Calculated properties

Compound, System, Theory, Remark, Result
beta-lithium phosphate, "Ca-on-Li substitution (CaLi), site 2a at 0 0.16 0", r2SCAN with HSE06 band edges, -, transition level above valence band (+1/-1) 6.58 eV; transition level below conduction band (+1/-1) 1.43 eV
CuAu-I Ga0.5Al0.5As, As vacancy (VAs), DD-RSH-CAM, further charges may be stable, transition level above valence band (-1/-2) 1.72 eV; transition level below conduction band (-1/-2) 0.29 eV; transition level above valence band (-2/-3) 1.91 eV; transition level below conduction band (-2/-3) 0.10 eV